Simulation summary

LAK run on FeNi5As (P4/mmm) finished: computed band gap = 0.0 eV